First-principles data

amorphous phase of InGaZnO4 (270 K/ps quench), Ga atom (neighbours O at 1.77, 1.85, 1.89 and 1.91 Å; nearest metal Ga at 2.98 Å; 2.09 Å from the defect) at an O vacancy (charge +2; the missing O was bonded to 1 In and 2 Ga; nearest metals Ga at 1.6 Å, Ga at 2.1 Å, In at 2.3 Å, In at 3.3 Å and Zn at 3.6 Å) by r²SCAN ΔSCF (remark: not checked against measurements; a learned potential made the glass; includes a lasting rearrangement of the glass; without the cell's charged background, about 0.2 eV higher per unit of positive charge) => Ga 2p chemical shift in binding energy, referenced to the average of all Ga sites in the defect-free film 0.33 eV